Calculations on an N dangling bond (backed by two Ga and one Al) with added F near the interface of Si3N4 on the polar faces of Al0.25Ga0.75N (1.1 Å into the Al0.25Ga0.75N from interface 2, the N face, (000-1), of Al0.25Ga0.75N against Si3N4) with r2SCAN (remark: one site in one model; the site was built around H, so may be tight; a lower structure may be missing; the passivant doesn't stay bonded at the defect; the defect moves or rebonds away from this site; not checked against measurements) yield an energy released on binding a free F atom, with the defect in charge state -1 both before and after of 2.37 eV, an energy gain on capture of a neutral F atom from vacuum (Fermi level at the centre of the Al0.25Ga0.75N gap, positive if exothermic) of 2.37 eV and a binding energy with respect to free atomic fluorine for a Fermi level at the Al0.25Ga0.75N conduction-band edge (positive means favourable) of 3.77 eV.

Calculations on O vacancy with added F near the amorphous HfO2/amorphous Al2O3 interface (0.9 angstroms inside the Al2O3 (amorphous) from interface 1) with r2SCAN (remark: one site in one model; not checked against measurements) yield an energy released on binding a free F atom, with the defect in charge state +1 both before and after of 7.63 eV and an energy required to remove the F atom to a free atom, with the Fermi level at the CBM of amorphous HfO2 of 5.84 eV.

With HSE06, we obtain for an O dangling bond (backed by one Si) with added F near the interface of SiO2 on the polar faces of 4H-SiC (3.3 Å into a-SiO2 from interface 1 (a-SiO2 on Si-face (0001) 4H-SiC)) (remark: one site in one model; the site was built around H, so may be tight; a lower structure may be missing; the passivant doesn't stay bonded at the defect; the defect moves or rebonds away from this site; its depth differs with its charge; not checked against measurements) an energy released on binding a free F atom, with the defect in charge state -1 both before and after of 4.41 eV, an Eb(F) (free-atom reference, EF = EV of 4H-SiC, positive if bound) of 6.01 eV, a binding energy relative to an isolated F atom with the Fermi level at midgap of 4H-SiC (positive = bound) of 4.41 eV and an energy released on binding a free F atom with the Fermi level at the bottom of the 4H-SiC conduction band of 4.60 eV.

Calculations on F added to a regular Si-Si bond near the interface of SiO2 on Si-strained Si0.75Ge0.25(001) (within Si0.75Ge0.25, 1.6 Å from interface no. 1) with r2SCAN (remark: one site in one model; not checked against measurements) yield an energy released on binding a free F atom, with the defect in charge state +1 both before and after of 5.49 eV, a F BE w.r.t. isolated atom (Fermi level at Si0.75Ge0.25 VB maximum, positive = bound) of 4.17 eV and an energy gain on capture of a neutral F atom from vacuum (Fermi level at the centre of the Si0.75Ge0.25 gap, positive if exothermic) of 3.88 eV.

With HSE06, we obtain for the oxygen vacancy with an added fluorine atom near the interface of SiO2 deposited on the polar faces of Al0.25Ga0.75N (amorphous SiO2 on Al0.25Ga0.75N(0001) (metal polarity), interface 1, 1.0 Å into the SiO2) (remark: one site in one model; not checked against measurements) an energy released on binding a free F atom, with the defect in charge state +1 both before and after of 7.19 eV, an energy released on binding a free F atom, with the defect in charge state 0 both before and after of 5.32 eV and a binding energy with respect to free atomic fluorine for a Fermi level at the Al0.25Ga0.75N conduction-band edge (positive means favourable) of 5.73 eV.

Calculations on O vacancy with added F near the amorphous La2O3/amorphous SiO2 interface (2.4 angstroms inside the La2O3 (amorphous) from interface 1) with HSE06 (remark: one site in one model; includes a wider rearrangement of the stack; not checked against measurements) yield an energy released on binding a free F atom, with the defect in charge state -1 both before and after of 6.66 eV.

Calculations on O vacancy with added F near the amorphous ZrO2/amorphous SiO2 interface (0.3 angstroms inside the ZrO2 (amorphous) from interface 1) with HSE06 (remark: one site in one model; a lower structure may be missing; not checked against measurements) yield a fluorine binding energy (positive when bound, relative to the free atom) for EF at the top of the valence band of amorphous ZrO2 of 2.77 eV and a F binding energy with EF at midgap of a-ZrO2 (free-atom reference, positive = bound) of 5.30 eV.

With r2SCAN, we obtain for a dangling bond on a Ge atom back-bonded to three Ge atoms, with F added, near the interface between SiO2 and Ge(001) (1.0 Å from interface 2 on the Ge side) (remark: one site in one model; the site was built around H, so may be tight; a lower structure may be missing; not checked against measurements) an energy released on binding a free F atom, with the defect in charge state 0 both before and after of 4.51 eV, a dissociation energy to release a free F atom with the Fermi level at the VBM of Ge (positive if bound) of 4.25 eV, a binding energy Eb with respect to a free F atom (EF at Ge mid-gap, Eb > 0 if bound) of 4.12 eV and a binding energy referenced to a single F atom in vacuum (n-type limit with EF at the Ge CBM, positive for exothermic binding) of 3.99 eV.